{"formula": "protolytic equilibrium [As(C₂H₃O₂)(OH)₂] ⇌ [AsO(C₂H₃O₂)(OH)]⁻ + H⁺ in aqueous medium", "case": "ligand, in any protonation state: acetate", "xc": "PBE0-D3(BJ)/SMD//B3LYP-D4 with no outer waters and a literature proton hydration energy", "remark": "the same calculation in ωB97M-V/SMD missed its lab check; the method's mean absolute error on like measurements is 4.1 log units", "pKa at 25 °C": 12.1}
{"formula": "process Hf(NH₃)Br₄(a) → Hf(HBr)(NH₂)Br₃(a) at the Hf/N-terminated HfN(100) surface", "xc": "r2SCAN+rVV10//rev-vdW-DF2", "remark": "the same calculation in rev-vdW-DF2 missed its lab check", "activation barrier from the adsorbed reactant [eV]": 1.75}
{"formula": "amorphous CaMgSi2O6", "case": "one He atom, at one cell's lowest site, centred 2.39 Å from the nearest atom of the undisturbed glass, closest contact He to Ca 2.43 Å", "xc": "r2SCAN on r2SCAN+rVV10 geometries", "remark": "not checked against measurements; a learned potential made the glass", "solution energy (from the free gas, negative if bound) [eV]": 0.13}
{"formula": "the reaction MoO2I* → MoOI* + O* on Mo(111)", "xc": "harmonic transition-state theory on optB88-vdW//rev-vdW-DF2", "remark": "the same calculation in rev-vdW-DF2 missed its lab check on barriers", "log10 of the backward rate constant in s⁻¹ (300 °C, per site at unit coverages)": 8.1}
{"formula": "Ge (Fd-3m) with O on 3.12% of the Ge sites (1.4×10²¹ cm⁻³)", "case": "periodic array of neutral dopants, at the undoped r2SCAN lattice, site symmetry mm2, no spin-orbit coupling, conduction band edge taken at L", "xc": "TASK on r2SCAN geometries", "remark": "not checked against measurements; the host is distorted throughout the cell; another form is close in energy, and other methods may prefer it; its carriers are neither clearly free nor bound; the valence band edge is ill-defined", "shift on doping of the lowest level into which the valence band edge splits [eV]": -0.525, "spectral weight of the lowest level into which the valence band edge splits [%]": 12, "shift on doping of the second-lowest level into which the valence band edge splits [eV]": -0.404, "spectral weight of the second-lowest level into which the valence band edge splits [%]": 25, "shift on doping of the third-lowest level into which the valence band edge splits [eV]": 0.029, "spectral weight of the third-lowest level into which the valence band edge splits [%]": 24}
{"formula": "clean (100) surface of MgO", "case": "surface Mg atom (bonded to 5 O, and to O of the adsorbate; 0.1 Å above the adsorbate-free surface's top heavy atom; one of 4 alike) beside intact adsorbed Si(OEt)4, θ = 0.71 nm⁻²", "xc": "r2SCAN ΔSCF on r2SCAN+rVV10 geometries", "remark": "its lab check passed, but had no case like this; its calibration, in a metal, may not carry over", "core-level Mg 2p3/2 binding energy (from the vacuum level of the adsorbate-free surface, calibrated to one measured line) [eV]": 53.75}
{"formula": "gas-phase ligand exchange between Pt(CH₃)₂(CO)₂ and SiCl(CH₃)₃ to form Pt(CH₃)Cl(CO)₂ and Si(CH₃)₄", "xc": "ωB97X-D3(BJ)", "Pt-C distance (reacting bond in the first reactant) [Å]": 2.09, "Pt-C Mayer bond order (reacting bond in the first reactant)": 0.88, "Hirshfeld charge on the Pt in the first reactant [e]": 0.27, "Si-Cl distance (reacting bond in the second reactant) [Å]": 2.08, "Si-Cl Mayer bond order (reacting bond in the second reactant)": 1.09, "Hirshfeld charge on the Si in the second reactant [e]": 0.39}
{"formula": "zirconium adatom on gold (111)", "xc": "transition-state theory on RPBE with r2SCAN+rVV10's prefactor", "remark": "the same calculation in r2SCAN+rVV10 missed its lab check on barriers; the adatom is metastable, as it's lower once it enters or rearranges the surface; only a scale, as the barrier is under 3 kT", "rate per path of hopping in the easiest direction (25 °C) [s⁻¹]": 1.1e+12, "rate per path of hopping in the easiest direction (100 °C) [s⁻¹]": 1.4e+12, "rate per path of hopping in the easiest direction (250 °C) [s⁻¹]": 1.9e+12, "rate per path of hopping in the easiest direction (400 °C) [s⁻¹]": 2.2e+12}